DFT results

1. reaction Ir(EtCp)(chd)* → Ir(EtCp)* + chd* on Ir(111), chd: 1,3-cyclohexadiene: harmonic transition-state theory on RPBE//rev-vdW-DF2 (remark: the path may rise further; only an estimate, as no saddle converged) log10 of the reverse rate constant in s⁻¹ at 300 °C, per site at unit coverages -15.0, log10 of the reaction probability per gas-surface collision at 300 °C -17.6
2. hydrogenation of the surface acac ligand to Hacac* by N$_2$H$_4$*, leaving NH$_2$NH*, on Mo(110), Hacac: acetylacetone (enol), acac: acetylacetonate: harmonic transition-state theory on optB88-vdW//rev-vdW-DF2 (remark: the same calculation in rev-vdW-DF2 missed its lab check on barriers) log10 of the reverse rate constant in s⁻¹ at 300 °C, per site at unit coverages 7.4
3. N$_2$H$_4$* → 2 NH$_2$* on NH-precovered Ru(0001) (5.9 NH/nm²), cell cross-section 1.02 nm^2: harmonic transition-state theory on rev-vdW-DF2 (remark: this method missed its lab check on clean surfaces' barriers; the layer rearranges into a lower form than its reference) log10 of the reverse rate constant in s⁻¹ at 300 °C, per site at unit coverages -4.4
4. dissociation of adsorbed SiClN(CH$_3$)$_2$ into adsorbed N(CH$_3$)$_2$ and SiCl on the Si-terminated C54 TiSi$_2$(111) surface: harmonic transition-state theory on RPBE//rev-vdW-DF2 (remark: a lower minimum than the products' lies just after the saddle) log10 of the reverse rate constant in s⁻¹ at 300 °C, per site at unit coverages 10.3